Calculated properties

Task: estimate the DFT (r2SCAN) result for InPt7Ca2P3 (No. 119).
Answer: shear modulus G 51 GPa and E 139 GPa

Q: What does r2SCAN+rVV10 give for Tl2CoLa6 (No. 38)?
A: The crystal density is 7.83 g/cm³, the energy relative to the most stable decomposition products is 57 meV/atom, the cohesive energy of the solid is 4.17 eV per atom and the electronic density of states at the Fermi level N(E_F) is 0.80 per eV per atom.

Q: What does PBE0, of the electrons alone, at long wavelengths give for X2-Dy2SiO5?
A: The birefringence magnitude is 0.023 and the n is 1.781.

Q: What does DFT (r2SCAN) give for ZnCd4Se5 (No. 160)?
A: The magnetic moment is 0.00 μB/atom.